{"compound": "kurgantaite SrCaB₅O₉Cl·H₂O", "method": "r²SCAN", "refractive indices for light polarised (at θ = 46° from z and φ = −115° from x)": 1.651, "refractive indices for light polarised (at θ = 45° from z and φ = 77° from x)": 1.654, "refractive indices for light polarised (at θ = 84° from z and φ = −19° from x)": 1.682}
{"compound": "Ag₂SO₄ (silver sulphate)", "space_group": "I4̄2m, tetragonal", "method": "r²SCAN", "refractive indices for light polarised (across c)": 1.761, "refractive indices for light polarised (along c)": 1.779, "experiment": "Ag2SO4 (Fddd): refractive index 1.758"}
{"compound": "Zn2GeS4", "space_group": "I-42m", "method": "r²SCAN", "refractive indices for light polarised (across c)": 2.319, "refractive indices for light polarised (along c)": 2.364}
{"compound": "WOF4", "space_group": "I4", "method": "r²SCAN", "refractive indices for light polarised (across c)": 1.567, "refractive indices for light polarised (along c)": 1.763}
{"compound": "Al1 Se6 Y3", "space_group": "Cmc2₁, orthorhombic", "method": "r²SCAN", "refractive indices for light polarised (along a)": 2.606, "refractive indices for light polarised (along b)": 2.546, "refractive indices for light polarised (along c)": 2.577}
{"compound": "Al2 Mg1 Se4", "space_group": "I4̄, tetragonal", "method": "r2SCAN and r2SCAN+rVV10", "refractive indices for light polarised (across c)": 2.222, "refractive indices for light polarised (along c)": 2.255}
{"compound": "KHC4O4Cl2", "space_group": "P1", "method": "r²SCAN", "refractive indices for light polarised (at θ = 44° from z and φ = −1° from x)": 1.493, "refractive indices for light polarised (at θ = 61° from z and φ = 124° from x)": 1.647, "refractive indices for light polarised (at θ = 60° from z and φ = −127° from x)": 1.741}
{"compound": "Ag2Nb4O11", "space_group": "Cc", "method": "r²SCAN", "refractive indices for light polarised (at θ = 76° from z and φ = 0° from x)": 2.396, "refractive indices for light polarised (along b)": 2.481, "refractive indices for light polarised (at θ = 14° from z and φ = 180° from x)": 2.523}
{"compound": "Cd5 S4 Te1", "space_group": "I4̄m2, tetragonal", "method": "r²SCAN", "refractive indices for light polarised (across c)": 2.466, "refractive indices for light polarised (along c)": 2.432}
{"compound": "Cd1 Mg1 Se2", "space_group": "P4̄m2, tetragonal", "method": "r²SCAN", "refractive indices for light polarised (across c)": 2.279, "refractive indices for light polarised (along c)": 2.267}
{"compound": "Ag2 Mg1 S4 Sn1", "space_group": "P4̄2m, tetragonal", "method": "r²SCAN", "refractive indices for light polarised (across c)": 2.397, "refractive indices for light polarised (along c)": 2.529}
{"compound": "Cd1 Hg1 Mg2 Se4", "space_group": "I4̄2m, tetragonal", "method": "r²SCAN", "refractive indices for light polarised (across c)": 2.431, "refractive indices for light polarised (along c)": 2.392}
{"compound": "Al1 Ca3 Na3 P4", "space_group": "P6₃mc, hexagonal", "method": "r²SCAN", "refractive indices for light polarised (across c)": 2.488, "refractive indices for light polarised (along c)": 2.581}
{"compound": "S4 Si1 Tl4", "space_group": "Cc, monoclinic", "method": "r²SCAN", "refractive indices for light polarised (at θ = 28° from z and φ = 180° from x)": 2.620, "refractive indices for light polarised (at θ = 62° from z and φ = 0° from x)": 2.701, "refractive indices for light polarised (along b)": 2.748}
{"compound": "rhombohedral BaTiO3", "space_group": "R3m", "method": "r²SCAN", "refractive indices for light polarised (across c)": 2.328, "refractive indices for light polarised (along c)": 2.219, "experiment": "BaTiO3 (perovskite, P4mm): refractive index 2.36 (along c, ferroelectric); BaTiO3 (tetragonal, P4mm): refractive index 2.4405 (single crystal, at 589 nm, in the basal plane, 298 K)"}
{"compound": "In2 Se2 Te1", "space_group": "I4₁md, tetragonal", "method": "r2SCAN and r2SCAN+rVV10", "refractive indices for light polarised (across c)": 2.467, "refractive indices for light polarised (along c)": 2.387}
{"compound": "B2 O4 Pd1", "space_group": "I4̄2d, tetragonal", "method": "r²SCAN", "refractive indices for light polarised (across c)": 2.060, "refractive indices for light polarised (along c)": 1.999}
{"compound": "CuAlTe2", "space_group": "I-42d", "method": "r²SCAN", "refractive indices for light polarised (across c)": 2.937, "refractive indices for light polarised (along c)": 2.924, "experiment": "refractive index 3.3 (chalcopyrite)"}
{"compound": "Au2 In2 S1 Se3", "space_group": "C2, monoclinic", "method": "r²SCAN", "refractive indices for light polarised (at θ = 80° from z and φ = 180° from x)": 2.781, "refractive indices for light polarised (along b)": 2.809, "refractive indices for light polarised (at θ = 10° from z and φ = 0° from x)": 2.876}
{"compound": "BeSiAsP", "space_group": "I212121", "method": "r²SCAN", "refractive indices for light polarised (along a)": 3.023, "refractive indices for light polarised (along b)": 3.017, "refractive indices for light polarised (along c)": 3.038}
{"compound": "β-silver metavanadate", "space_group": "Cm, monoclinic", "method": "r²SCAN", "refractive indices for light polarised (at θ = 40° from z and φ = 180° from x)": 2.362, "refractive indices for light polarised (at θ = 50° from z and φ = 0° from x)": 2.526, "refractive indices for light polarised (along b)": 2.549}
{"compound": "SrLa2F8", "space_group": "Cm", "method": "r²SCAN", "refractive indices for light polarised (at θ = 11° from z and φ = 0° from x)": 1.530, "refractive indices for light polarised (at θ = 79° from z and φ = 180° from x)": 1.580, "refractive indices for light polarised (along b)": 1.583}
{"compound": "MgZnSeS", "space_group": "R3m", "method": "r²SCAN", "refractive indices for light polarised (across c)": 2.245, "refractive indices for light polarised (along c)": 2.175}
{"compound": "LiBrO4·3H2O", "space_group": "P63mc", "method": "r²SCAN", "refractive indices for light polarised (across c)": 1.585, "refractive indices for light polarised (along c)": 1.532}